Computed values

Calculations on ZrC (space group Fm-3m) (in shear on (110) along [1-10], other stresses relaxed) with DFT-r2SCAN yield a length of the most stretched Zr–C bond at 0% shear strain of 2.356 Å, a length of the most stretched Zr–C bond at 1.4% shear strain of 2.373 Å, a length of the most stretched Zr–C bond at 3.5% shear strain of 2.400 Å, a length of the most stretched Zr–C bond at 7% shear strain of 2.449 Å and a length of the most stretched Zr–C bond at 10.5% shear strain of 2.503 Å.